We ran r2SCAN meta-GGA on Au7Mg12Ba2 (space group P-6, #174) and found that its average Ba Bader charge is 1.21 e, its average Mg Bader charge is 1.47 e and its average Au Bader charge is -2.86 e.

We ran r2SCAN meta-GGA on Mn2Pr4As5 (space group P-3m1, #164) (remark: metallic, and in good metals electrons carry most of the heat) and found that its K/μ is 1.53, its longitudinal sound velocity is 4.68 km s⁻¹, its speed of sound (transverse waves) is 2.76 km s⁻¹, its v_m is 3.06 km s⁻¹, its Debye temperature T_D is 310 K and its κ_min is 0.66 W/m·K.

We ran r2SCAN meta-GGA on Zn5Ag4Nb (space group P4/mmm, #123) and found that its ħω_p is 6.49 eV, its r.m.s. Fermi speed is 9.26 ×10⁵ m/s, its ρ·λ is 11.4 ×10⁻¹⁶ Ω m², its lowest Drude plasma frequency is 5.56 eV, its maximum plasma energy ħω_p is 6.90 eV and its ρ_0λ along the best axis is 10.3 ×10⁻¹⁶ Ω m².

We ran r2SCAN with spin–orbit coupling on Ag2Ba3S4 (space group C2/m, #12) and found that its valence-band spin splitting Δ_v is 0.00 meV, its coefficient α of the SOC-induced valence-band spin splitting is 0.00 eV Å, its conduction-band spin splitting is 0.00 meV and its coefficient α of the linear-in-k spin splitting in the conduction band is 0.00 eV Å.